DFT results

Ca2LaMg2In2 (#166)
functional: r2SCAN
absorptive part ε_2 of the interband dielectric function averaged from 800 to 2500 nm: 28

La2Zn3Al5 (#72)
functional: r2SCAN
absorptive part ε_2 of the interband dielectric function averaged from 800 to 2500 nm: 39

PuNi5 (#191)
functional: r2SCAN
absorptive part ε_2 of the interband dielectric function averaged from 800 to 2500 nm: 51

Au2ZrSn (#123)
functional: r2SCAN
absorptive part ε_2 of the interband dielectric function averaged from 800 to 2500 nm: 26